First-principles data

Formula & Case & Functional & E$_{vac}$ − E$_{CBM}$ [eV] \\
\hline
WTe$_{2}$ & nanosheet & HSEsol & 3.59 \\